DFT results

## Co$_2$Ag$_2$TeO$_6$ (space group C2/m, monoclinic)
r2SCAN meta-GGA results
max. atomic spin moment m$_s$: 2.669 Bohr magnetons
median of the optical transition energies: 6.370 eV

## Rh2In5 (space group C2/m), (110) surface, 11.1 Å film
HSE06 hybrid DFT results
calculated bandgap: 0.00 eV

## MoSTe (space group Pnma, orthorhombic)
r2SCAN+D3(BJ) results
a-axis lattice constant: 13.91 Å
length of lattice vector b: 3.340 Å
cell length c: 5.729 Å

## Nb$_2$Sn$_2$PtS$_{10}$ (space group Cm, monoclinic), two-dimensional crystal, 1 layer
HSE06+D3(BJ) results
calculated bandgap: 0.32 eV